[HSE06+D3(BJ)] ordered GaSe₀.₅S₀.₅ [R3̄m, rhombohedral]: theoretical widest gap in the density of states around EF = 1.934 eV, theoretical energy of the lowest unoccupied state relative to the highest occupied state = 1.934 eV
[HSE06] (110)-oriented SnInI₃ surface [C2/m, monoclinic], 17.2 Å film: theoretical smallest valence-to-conduction band gap at the same k-point = 2.309 eV
[PBEsol] Mg2SnSiN4 [I-42m]: G_VRH = 78.50 GPa, isotropic Young's modulus in the Voigt–Reuss–Hill (VRH) scheme = 201.9 GPa, c11 = 212.4 GPa, c12 = 148.8 GPa
[r2SCAN] AlNb₂Sc [P4/mmm, tetragonal]: N(E) within ~0.4 eV of EF = 0.809 states/eV per atom